## α-AlF₃(11-20), reaction Al* + F* + SiI4(g) → AlI* + SiFI3(g) at a top Al atom (originally bonded to 5 F), cell area 1.39 nm²
RPBE//r2SCAN+rVV10 results
remark: not checked against measurements
ΔE_uptake of the ligand: 0.09 eV

## bare m-HfO₂(-111) surface, reaction Hf(acac)3* + Hacac(g) → Hf(acac)4* + H* (on O) at a top Hf atom (originally bonded to 6 O), cell area 1.31 nm²
HSE06-D3(BJ)//r2SCAN+rVV10 results
remark: not checked against measurements; a state may be metastable; crowded by its periodic images
ΔE_uptake of the ligand: -1.11 eV

## exposed (100) plane of delta-phase ZnCl₂, reaction Zn(tfac)* + Cl* + Htfac(g) → Zn(tfac)2* + HCl(g) (tfac = trifluoroacetylacetonate) at a top Zn atom (originally bonded to 4 Cl), cell area 1.82 nm²
r2SCAN+rVV10 results
remark: not checked against measurements; a state may be metastable
ΔE_uptake of the ligand: 0.45 eV

## 5-fold site on the GaF₃(01-12) surface, reaction Ga(C2H5)2* + F* + Zn(C2H5)2(g) → Ga(C2H5)3* + ZnF(C2H5)(g) at a top Ga atom (originally bonded to 5 F), cell area 2.01 nm²
r2SCAN+rVV10 results
remark: not checked against measurements; a state may be metastable
ΔE_uptake of the ligand: 0.65 eV

## bare r-TiO₂(110) (r = rutile), reaction Ti* + iPrOH(g) → Ti(OiPr)* + H* (on O) at a top Ti atom (originally bonded to 5 O), cell area 1.15 nm²
rev-vdW-DF2//r2SCAN+rVV10 results
remark: not checked against measurements; sensitive to the slab's thickness
ΔE_uptake of the ligand: -1.47 eV

## ZnF₂(110) surface with one added formula unit of ZnF₂, reaction Zn* + F* + SiBr4(g) → ZnBr* + SiFBr3(g) at the added Zn atom (originally bonded to 5 F), cell area 1.65 nm²
r2SCAN+rVV10 results
remark: not checked against measurements
ΔE_uptake of the ligand: -1.11 eV

## (111)-oriented CaF₂ surface, reaction Ca* + pyridine(g) → Ca(py)* (py = pyridine) at a top Ca atom (originally bonded to 7 F), cell area 1.52 nm²
r2SCAN+rVV10 results
remark: not checked against measurements
ΔE_uptake of the ligand: -0.69 eV

## bare CoO(100), reaction CoCl2(CO)* + CO(g) → CoCl2(CO)2* at a top Co atom (originally bonded to 5 O), 1.42 nm² cell
HSE06-D3(BJ)//r2SCAN+rVV10 results
remark: not checked against measurements; a state is an ion pair, not a neutral adsorbed molecule; a state may be metastable; another spin state is close in energy; its electronic state is in doubt
ΔE_uptake of the ligand: -0.31 eV

## (111)-oriented SrF₂ surface, reaction Sr(C2H5)* + F* + C2H6(g) → Sr(C2H5)2* + HF(g) at a top Sr atom (originally bonded to 7 F), cell area 1.29 nm²
ωB97M-V//r2SCAN+rVV10 results
remark: not checked against measurements
ΔE_uptake of the ligand: 3.24 eV

## Fe(110) carrying one adatom, reaction Fe(CH3COO)* + CH3COOH(g) → Fe(CH3COO)2* + 0.5 H2(g) at the added Fe atom (originally bonded to 4 Fe), cell area 1.44 nm²
rev-vdW-DF2//r2SCAN+rVV10 results
remark: not checked against measurements; a state may be metastable
ΔE_uptake of the ligand: -1.66 eV

## HfF4(100) with one added HfF4 unit, reaction HfBr3* + F* + SiBr4(g) → HfBr4* + SiFBr3(g) at the added Hf atom (originally bonded to 6 F), 1.52 nm² cell
r2SCAN+rVV10 results
remark: not checked against measurements; a state may be metastable
ΔE_uptake of the ligand: 0.03 eV

## adsorbate-free α-Al₂O₃(0001), reaction AlCl3* + pyridine(g) → AlCl3(py)* (py = pyridine) at a top Al atom (originally bonded to 3 O), cell area 1.37 nm²
RPBE//r2SCAN+rVV10 results
remark: not checked against measurements; a state may be metastable
ΔE_uptake of the ligand: 1.70 eV

## amorphous HfOF2, reaction Hf(py)* + pyridine(g) → Hf(py)2* (py = pyridine) at a top Hf atom (originally bonded to 6 F), 1.39 nm² cell
ωB97M-V//r2SCAN+rVV10 results
remark: not checked against measurements; a state may be metastable; one site of one small amorphous model
ΔE_uptake of the ligand: -1.89 eV

## CuCl(110), reaction Cu* + Cl* + Hacnac(g) → Cu(acnac)* + HCl(g) (acnac = 4-iminopent-2-en-2-olate) at a top Cu atom (originally bonded to 3 Cl), 1.60 nm² cell
RPBE//r2SCAN+rVV10 results
remark: not checked against measurements; the whole slab distorted, so it may not be the real surface
ΔE_uptake of the ligand: 1.27 eV

## clean In₂O₃(111), bixbyite (D5_3) structure, reaction InCl3(PMe3)* + PMe3(g) → InCl3(PMe3)2* at a top In atom (originally bonded to 5 O), cell area 1.78 nm²
HSE06-D3(BJ)//r2SCAN+rVV10 results
remark: not checked against measurements; a state may be metastable
ΔE_uptake of the ligand: -0.97 eV

## β-ZrF₄(100) with one added ZrF₄ unit, reaction Zr(CF3COO)2* + F* + CF3COOH(g) → Zr(CF3COO)3* + HF(g) at the added Zr atom (originally bonded to 6 F), cell area 1.54 nm²
ωB97M-V//r2SCAN+rVV10 results
remark: not checked against measurements
ΔE_uptake of the ligand: -0.08 eV

## LiF(100), reaction Li* + en(g) → Li(en)* (en = ethylenediamine) at a top Li atom (originally bonded to 5 F), 1.18 nm² cell
rev-vdW-DF2//r2SCAN+rVV10 results
remark: not checked against measurements
ΔE_uptake of the ligand: -0.61 eV